DFT results

r²SCAN gives YMg₃Ga₂ (Immm, #71) a magnetic moment of 0.00 μB/atom.
r²SCAN+rVV10 predicts that P-3m1 Ni2In3(0001) on Fm-3m Cu(111) has a work of separation of 2.27 J/m², a shortest distance across of 2.56 Å and a contact potential of -0.598 eV.
r²SCAN+rVV10 with HSE06 band edges gives 1L-CaI₂/1L-HfSSe an electron barrier from the lower sheet into the upper of 2.36 eV.
r²SCAN with HSE06 band edges predicts that the amorphous SiO₂–Ca₃Al interface (remark: a learned potential made the glass; doubtful) has a hole barrier of 6.34 eV.
r²SCAN+rVV10 with HSE06 band edges gives cation-ordered rock-salt Li₃NbO₄(100) covered by 3C-Ag(110), fit 3 (remark: this method failed a lab check: a barrier's change between two metals on one substrate) an electron barrier of 1.47 eV and a hole barrier of 4.01 eV.
r²SCAN+rVV10 with HSE06 band edges predicts that orthorhombic BaCl₂(100)/cubic BaSnO₃(100) has a valence offset (film less substrate) of 0.240 eV and a conduction offset (film less substrate) of 3.91 eV.
r²SCAN+rVV10 predicts that a film of hexagonal ZrNi₃(101̄1) on rhombohedral Th₃N₄(0001) (remark: this method failed a lab check: work of separation) has a work of separation of 2.48 J/m².
r²SCAN predicts that Tb/InAlP₂(001) has an interface energy of -3.13 J/m².
r²SCAN+rVV10 with HSE06 band edges gives spinel ZnRh₂O₄(100)/matlockite-type CaHBr(001) a valence offset (film less substrate) of 1.10 eV and a conduction offset (film less substrate) of -1.12 eV.
r²SCAN+rVV10 with HSE06 band edges gives In(101) on Nb2O5(100) (B-type pentoxide structure) an electron barrier of 0.335 eV.
r²SCAN+rVV10 predicts that a film of body-centered cubic Ta(100) on chalcopyrite AgAlTe₂(101) has a shortest distance across of 2.66 Å and an interface dipole of -0.358 eV.
r²SCAN+rVV10 with HSE06 band edges predicts that 1L-MgBr₂/1L-GaSe has an electron barrier from the lower sheet into the upper of 1.19 eV.
r²SCAN gives Li₂ThPt₂ (I4/mmm, #139) a volume of 19.0 Å³/atom.
r²SCAN+rVV10 gives a film of monoclinic ZrSe₃(001) on orthorhombic GeS(001) a work of separation of 0.259 J/m², a shortest distance across of 3.42 Å and an interface dipole of -0.138 eV.
r²SCAN+rVV10 with HSE06 band edges predicts that cubic CaS(100)/rhombohedral RbLuO₂(0001) has a valence offset (film less substrate) of -2.62 eV and a conduction offset (film less substrate) of -4.40 eV.
r²SCAN+rVV10 predicts that Ag(111) on an olivine-structured Mg₂SiO₄(100) substrate has a spacing of 2.31 Å.